## Co(0001) with an adsorbed Me-amd layer, 1.33 nm² cell, Me-amd: N,N'-dimethylacetamidinate
rev-vdW-DF2 results
eΦ at an adsorbate coverage of 0.8 per nm²: 4.09 eV
mean Bader partial charge summed over each adsorbate, at 0.8 adsorbates per square nanometer: -0.44 e
eΦ at an adsorbate coverage of 1.5 per nm²: 3.41 eV
mean Bader partial charge summed over each adsorbate, at 1.5 adsorbates per square nanometer: -0.50 e
eΦ at an adsorbate coverage of 2.3 per nm²: 2.95 eV
mean Bader partial charge summed over each adsorbate, at 2.3 adsorbates per square nanometer: -0.54 e

## low-cristobalite SiO2(101) carrying 4.9 single silanol (≡Si–OH) sites per nm², etch step (*O)SiF3 + CHF3(g) → *OCHF2 + SiF4(g) (CHF3 breaking the last Si-O back bond; once the site has reacted with 2 HF), computational cell spanning 1.63 nm² in the surface plane
HSE06-D3(BJ)//r²SCAN+rVV10 with a ωB97M-V cluster correction results
remark: not checked against measurements
E_ads of the reactant (negative if bound): -0.28 eV
overall reaction energy (isolated reactants to isolated products): 0.04 eV
energy of the adsorbed products relative to the separated reactants: -0.38 eV
energy required to desorb the volatile reaction product: 0.42 eV

## loss of one H atom from adsorbed CH3CH2CH2CH2 to the Rh(111) surface, leaving CH3CH2CH2CH* and H*
harmonic transition-state theory on rev-vdW-DF2 results
remark: this method missed its lab check on barriers
200 °C forward rate constant, log10(k/s⁻¹): 10.2
300 °C forward rate constant, log10(k/s⁻¹): 10.7
400 °C forward rate constant, log10(k/s⁻¹): 11.1
log10 of the backward rate constant in site⁻¹ s⁻¹ at 300 °C and unit coverages: 7.2

## gaseous GeMeBr, name: bromo(methyl)germanium
binary-encounter-Bethe (BEB) theory on Hartree-Fock orbitals with an ωB97M-V threshold results
remark: not checked against measurements
peak electron-impact TICS: 10.8 Å²
E(σ_max) for electron-impact ionization: 60 eV